DFT results

Hf₄Se₅S₃ (Pm) was studied in HSE06+D3(BJ), where its formation enthalpy equals -1.65 eV atom⁻¹.
Sc₃PtCu₂ (P4/mmm) was studied in MACE-MPA-0 (machine-learned potential), where its formation enthalpy equals -0.62 eV atom⁻¹.
Within HSE06, Sn3Ge2SiN8 (R3m) (+1% uniaxial strain along [1-100]) is found to have a computed band gap of 1.96 eV.
Within HSE06, Lu₃O₄Br (P4/mmm) is found to have a computed band gap of 2.34 eV.
Au2PbSb (P4/mmm) was studied in PBEsol+D3(BJ), where its density of states N(E) averaged over approximately E_F ± 0.2 eV equals 0.429 states/eV per atom and its mean Fermi speed equals 11.43 10⁵ m/s.
SnHg3Se4 (I4/mmm) was studied in r²SCAN, where its density equals 8.845 g/cm3, its average nearest-neighbor distance equals 2.884 angstrom, its unit-cell edge length a equals 5.785 angstrom, its cell parameter along the c axis equals 11.63 angstrom and its Hg-site bond length averaged over the 6 nearest neighbours equals 2.902 angstrom.
BeSc₂SiN₄ (I-42m) was studied in PBEsol, where its electron band mass equals 0.49 mₑ.
MnFe₃PtNi₃ (Imm2) was studied in PBEsol, where its unit-cell edge length a equals 3.580 angstrom, its b-axis length equals 3.591 angstrom, its cell parameter along the c axis equals 14.35 angstrom, its density equals 10.69 g/cm3 and its average nearest-neighbor distance equals 2.493 angstrom.